According to DFT (PBE), Al4Ni3 (C2/m) has a volume of 14.5 Å³/atom.

According to DFT (PBE), InBP2 (R3m) (biaxially strained by -2% in the (0001) plane) has a density of states within about 0.2 eV of the Fermi level of 0.127 states/eV per atom.

At the DFT (PBE) level, Al2GaLuO6 (R3) shows a bulk modulus of 182 GPa.

At the DFT (PBEsol) level, Si9C (Imm2) (+4.5% [001]/[010] shear strain) shows a mean distance to the nearest neighbour of 2.172 Å, a shortest distance from C to its first shell of neighbours of 1.906 Å and a longest distance from C to its first shell of neighbours of 2.083 Å.

At the PBEsol+U level, PdCuNa4F8 (P-1) (biaxially strained by +2.4% in the (001) plane) shows a net moment of 0.07 μB/atom.

According to PET-OMAD-S (machine-learned potential), rhombohedral Bi (R-3m) has an energy relative to the Pm-3m structure of -17.05 meV/atom.

At the GFN1-xTB (tight binding) level, zinc-blende Si0.5Ge0.5 shows a volume of 23.1 Å³/atom.

According to DFT-LDA, SnCSi2O8 (C2) (at p = 6 GPa) has a hole mass (harmonic mean over directions) of 2.710 m_e.